ordered HgSe0.5Te0.5 (P-4m2) by DFT (PBE) → E_f -0.18 eV/atom
TiGe2O6 (C222) by DFT (PBE) (remark: doubtful: it includes the strain energy of another functional's geometry) → E_f -1.99 eV/atom